DFT results

| crystal | system | method | remark | ΔE_rxn (electronic) [eV] | reaction Gibbs energy at 200 °C with all gaseous species at partial pressures of 1 bar [eV] | reaction Gibbs energy at 300 °C with all gaseous species at partial pressures of 1 bar [eV] | reaction Gibbs energy at 400 °C with all gaseous species at partial pressures of 1 bar [eV] |
|---|---|---|---|---|---|---|---|
| reaction Mo(C6H6)2(g) + 3 (CH3)2NNH2(g) → Mo(s) + 3 CH3NCH2(g) + 9/2 C2H4(g) + 3 HCN(g) | - | RPBE//rev-vdW-DF2 | this method missed its lab check, putting depositions too far uphill | 2.89 | -3.40 | -4.55 | -5.71 |
| reaction Ru(EtCp)(dmpd)(g) + 2 (CH3)3CNH2(g) → Ru(s) + 10 C2H4(g) + 2 HCN(g) | dmpd: 2,4-dimethylpentadienyl | RPBE//rev-vdW-DF2 | this method missed its lab check, putting depositions too far uphill | 7.87 | -0.21 | -1.70 | -3.18 |